Computed values

According to HSE06, a neutral native Hg interstitial in rhombohedral cadmium mercury telluride (CdHg6Te7) in R3m (42-atom cell, from the pure elements) (remark: doubtful: it includes the strain energy of another functional's geometry) has a defect formation enthalpy ΔHf of 1.6 eV.